Computed values

Q: What does GGA-PBEsol give for Pt4Ag7 [#8]?
A: The volume is 15.9 Å³ per atom.